Calculated properties

Crystal; Symmetry; System; Theory; Remark; Result
α-Ga2O3; R-3c, #167; point defect As_O; HSE; "a charge may not be stable; the carriers may be the host's own; not checked against measurements"; highest stable charge 7 e
orthorhombic Ta3N5; -; point defect Mg_i; DD-RSH-CAM; "a further charge may be stable; a lower state may be missing; this method missed its lab check"; "highest stable charge 2 e; lowest stable charge 0.00 e"
alpha-GeSe; Pnma; In on Ge's site; r2SCAN+rVV10 with HSE06 band edges; "a further charge may be stable; this method missed its lab check"; "highest stable charge 0.00 e; lowest stable charge -1 e"
2H-WSe2; P63/mmc; P on W's site; DD-RSH-CAM; "a charge may not be stable; this method missed its lab check"; "highest stable charge 1 e; lowest stable charge -1 e"
tetragonal BaTiO3; -; point defect Ge_Ti; r2SCAN with HSE06 band edges; the perfect host is probably unstable at 0 K; "highest stable charge 1 e; lowest stable charge 0.00 e"
α-As2Se3; -; point defect O_i; DD-RSH-CAM; "a further charge may be stable; a lower state may be missing; this method missed its lab check"; "highest stable charge 0.00 e; lowest stable charge -2 e"
α-SnO; P4/nmm; P on Sn's site; HSE; this method missed its lab check; "highest stable charge 1 e; lowest stable charge 0.00 e"
wurtzite CdSe; -; point defect P_Cd; r2SCAN+rVV10 with HSE06 band edges; a charge may not be stable; highest stable charge 3 e
rutile MgF2; -; point defect Ga_Mg; r2SCAN with HSE06 band edges; "a further charge may be stable; this method missed its lab check"; "highest stable charge 1 e; lowest stable charge -1 e"
ZrO2 (zirconium oxide); Pca2_1, #29; point defect Mg_Zr; r2SCAN with HSE06 band edges; a further charge may be stable; "highest stable charge 0.00 e; lowest stable charge -2 e"
tungstenite (WS2); P6_3/mmc, #194; point defect Sb_W; DD-RSH-CAM; this method missed its lab check; highest stable charge 0.00 e
wurtzite ZnO; P63mc; Na on Zn's site; DD-RSH-CAM; "a lower state may be missing; a further charge may be stable; this method missed its lab check"; "highest stable charge 1 e; lowest stable charge -1 e"
ZB GaAs; -; point defect I_As; r2SCAN with HSE06 band edges; a further charge may be stable; "highest stable charge 2 e; lowest stable charge 0.00 e"
cubic Y2O3; -; point defect K_i; DD-RSH-CAM; "the carriers may be the host's own; a lower state may be missing; a further charge may be stable; this method missed its lab check"; "highest stable charge 1 e; lowest stable charge 0.00 e"
diamond (C); -; point defect Pd_C; DD-RSH-CAM; -; highest stable charge 2 e
zinc blende ZnTe; -; point defect H_Te; r2SCAN+rVV10 with HSE06 band edges; this method missed its lab check; "highest stable charge 1 e; lowest stable charge -2 e"
γ-InSe; -; point defect B_Se, at the 3a Wyckoff position with 3 In nearest neighbours, average distance 2.65 Å; HSE; -; "highest stable charge 0.00 e; lowest stable charge -1 e"
HfZrO4 (hafnium zirconium oxide); Cmmm, #65; point defect As_O, Wyckoff site 4g with 1 Hf and 2 Zr neighbors at an average distance of 2.10 Å; HSE; "a further charge may be stable; not checked against measurements"; "highest stable charge 5 e; lowest stable charge -1 e"
MgO; Fm-3m; Bi on Mg's site; DD-RSH-CAM; -; "highest stable charge 3 e; lowest stable charge -1 e"
alpha-Al2O3; -; point defect Mn_Al; HSE; this method missed its lab check; "highest stable charge 1 e; lowest stable charge -1 e"
zinc blende ZnSe; F-43m, #216; point defect Cu_Zn; HSE; "a further charge may be stable; this method missed its lab check"; "highest stable charge 0.00 e; lowest stable charge -1 e"
CuAu-ordered GaAlAs2; P-4m2, #115; point defect Li_i, ordered phase of the alloy; DD-RSH-CAM; "a lower state may be missing; this method missed its lab check"; "highest stable charge 1 e; lowest stable charge 0.00 e"
4H-SiC; -; point defect Pd_i; r2SCAN with HSE06 band edges; "a lower state may be missing; a further charge may be stable"; "highest stable charge 2 e; lowest stable charge 0.00 e"
GeSi3; P-4m2, #115; point defect In_Ge, ordered phase of the alloy; r2SCAN with HSE06 band edges; this method missed its lab check; "highest stable charge 0.00 e; lowest stable charge -1 e"